Within ωB97X-D3(BJ), the gas-phase ligand exchange MoH2(O)Cl2 + AlH3 → MoH3(O)Cl + AlH2Cl is found to have a reaction entropy ΔS_r (298 K, 1 bar) of 15.1 J/(mol K) and a ZPE contribution to the enthalpy of reaction of 4.6 kJ/mol.
SiF(CH3)3* dissociation into SiF(CH3)2* and CH3* on W(110) was studied in harmonic transition-state theory on RPBE//rev-vdW-DF2 (remark: a lower path, on which other bonds change too, may exist; only an estimate, as no saddle converged), where its common logarithm of the rate constant of the back reaction in s⁻¹ per site, at 300 °C and unit coverages equals -6.0 and its log10 of the reactive sticking coefficient at 300 °C equals -20.5.
Rh(CH2CHCH2)(CO)2* dissociation into Rh(CH2CHCH2)(CO)* and CO* on Rh(100) was studied in harmonic transition-state theory on r2SCAN+rVV10//rev-vdW-DF2 (remark: the same calculation in rev-vdW-DF2 missed its lab check on barriers; it probably has a faster way to split), where its log10 of the forward rate constant in s⁻¹ at 200 °C equals 12.2, its log10 of the forward rate constant in s⁻¹ at 300 °C equals 12.5, its log10 of the forward rate constant in s⁻¹ at 400 °C equals 12.6, its common logarithm of the rate constant of the back reaction in s⁻¹ per site, at 300 °C and unit coverages equals 9.2 and its log10 of the reactive sticking coefficient at 300 °C equals 0.0.
One Ne atom in non-crystalline TiSi2O6 (most stable location in one simulation box, center-to-nearest-atom distance in undisturbed glass: 2.75 Å, shortest contact: Ne···O 2.86 Å) was studied in rev-vdW-DF2 on r2SCAN+rVV10 geometries (remark: not checked against measurements; a learned potential made the glass; bonds of the glass change; counted from a lower form of the glass), where its energy of solution from the gas phase (negative if energetically favourable) equals -0.06 eV.
Within HSE06 hybrid DFT, the Cr_Si defect in diamond cubic silicon (remark: may be too deep; unreliable, as a larger cell changes the relaxation energy greatly; this method missed its lab check on levels) is found to have a structural relaxation energy after a defect of charge -1 captures a hole of 0.18 eV.
a vacant Si site near the interface between a SiO2 overlayer and Si0.5Ge0.5(001) constrained to the in-plane lattice of Si (0.9 Å into the Si0.5Ge0.5 from interface 1, at a site bonded to 1 Ge + 2 O + 1 Si) was studied in HSE06 hybrid DFT (remark: one site in one model; the defect moves or rebonds away from this site; not converged with the cell's size; this method missed its lab check), where its vertical transition level relative to the valence band maximum of Si0.5Ge0.5, q = 0 → -1 equals 0.78 eV, its energy gained by relaxing the defect in charge state -1 from the geometry of charge state 0 equals 0.16 eV, its vertical transition level relative to the valence band maximum of Si0.5Ge0.5, q = -1 → 0 equals 0.46 eV, its energy gained by relaxing the defect in charge state 0 from the geometry of charge state -1 equals 0.15 eV and its mass-weighted distortion ΔQ (0/-1) equals 3.1 amu^½ Å.
the reaction CH2N* → CH2* + N* on Co/Si-terminated CoSi2(110) was studied in rev-vdW-DF2 (remark: not checked against measurements), where its energy of reaction with all species adsorbed separately equals -0.22 eV.
Within harmonic transition-state theory on rev-vdW-DF2, the reaction SiH2Cl2* → SiH2Cl* + Cl* on Si-terminated NbSi2(10-12) precovered with 7.8 CH3 per nm² (1.53 nm² cell) (remark: this method missed its lab check on clean surfaces' barriers; the surface itself rearranges; the layer rearranges into a higher form than its reference, and a lower one may exist; may include a further rebuilding of the surface; any barrier to entering the layer is left out) is found to have a log10(reaction probability per collision from the gas) at 300 °C, site blocking by the layer ignored of -10.5.
Within RPBE, Ru substituting for Al at the coincidence interface of Al3Sc(111) with Ti-terminated TiN(111) (0.87 nm² of interface per solute atom, surface cell ratio 1:4, relative rotation 0°, residual TiN strain -3.4% / -3.4%) (remark: the same calculation in r2SCAN missed its lab check; an idealized interface, with no sites tried inside the TiN; the conductor would break within itself first) is found to have a Rice-Wang change in cleavage work per impurity atom (negative when embrittling), impurity left on the Al3Sc side of the cleaved interface of 0.18 eV.
Within r2SCAN+rVV10, Re_4 cluster on the clean NiAl(110) surface (without surface reaction) (remark: this method missed its lab check) is found to have a relative energy of the upright or heaped isomer with respect to the flat-lying isomer of 1.89 eV.
Within LAK on r2SCAN geometries, an O atom (bonded to 3 In and 1 Ga; 3.24 Å from the defect) at an O vacancy (charge 0; the missing O was bonded to 2 In and 2 Ga; nearest metals In at 1.7 Å, Ga at 1.7 Å, In at 2.1 Å, Ga at 2.9 Å and Ga at 3.6 Å) in non-crystalline In-Ga oxide of metal composition In:Ga = 2:1 (remark: such values missed their lab check; a learned potential made the glass; includes a lasting rearrangement of the glass) is found to have a C_Q(¹⁷O) of -2.45 MHz.
gas-phase ligand exchange between MoO2I2 and Al(C2H5)3 to form MoO2(C2H5)I and Al(C2H5)2I was studied in ωB97M-V//ωB97X-D3(BJ) (remark: not checked against measurements), where its molar reaction enthalpy Δ_rH at T = 298 K equals -56.0 kJ/mol, its reaction Gibbs free energy (T = 100 °C, p = 1 bar) equals -60.5 kJ/mol, its reaction Gibbs free energy (T = 200 °C, p = 1 bar) equals -62.0 kJ/mol, its reaction Gibbs free energy (T = 300 °C, p = 1 bar) equals -63.5 kJ/mol and its reaction Gibbs free energy (T = 400 °C, p = 1 bar) equals -65.0 kJ/mol.
Within r2SCAN meta-GGA, an O atom (bonded to 3 In and 1 Zn; 2.54 Å from the defect) at an O vacancy holding one H (charge -1; as H on metal; the missing O was bonded to 1 In, 1 Ga and 2 Zn; nearest metals Ga at 1.7 Å, Zn at 1.9 Å, In at 2.1 Å, Zn at 2.2 Å and Zn at 3.4 Å) in InGaZnO4 (amorphous, quench rate = 270 K/ps) (remark: such values missed their lab check; a learned potential made the glass; metals trap two of the electrons, and in HSE06 such forms are almost never as stable as charge +1) is found to have a C_Q(¹⁷O) of -2.35 MHz and a η_Q of 0.34.
The Si_Ga–V_As center in zinc-blende gallium arsenide (F-43m) (charge +1, spin 1/2, about Cs symmetry, nucleus: Ga with 3 As at 2.49 to 2.59 Å, 3.73 Å from the atom with the most spin, mean of 2 alike) was studied in HSE06 hybrid DFT (remark: this charge is never the stable one; the isotropic part lacks core polarization), where its principal value of A(⁶⁹Ga) closest to zero equals 254 MHz, its intermediate-magnitude principal value of the ⁶⁹Ga hyperfine tensor equals 260 MHz and its ⁶⁹Ga A-tensor eigenvalue of largest magnitude equals 285 MHz.
Within harmonic transition-state theory on rev-vdW-DF2, SiH4* → SiH3* + H* on F-precovered, Si-terminated tetragonal WSi2(112) (16.9 F/nm²) (A = 1.24 nm²) (remark: this method missed its lab check on clean surfaces' barriers; the layer has a lower arrangement that the search missed; the surface itself rearranges; the layer rearranges into a higher form than its reference, and a lower one may exist; may include a further rebuilding of the surface) is found to have a log10(reaction probability per collision from the gas) at 300 °C, site blocking by the layer ignored of -16.5.
Within rev-vdW-DF2, CH3N(CH3)CH2CH2(ads) on Ni2Al3(10-11) with Al termination (remark: this method missed its lab check) is found to have a formation energy w.r.t. CH4(g) + NH3(g) + H2(g) of 1.83 eV.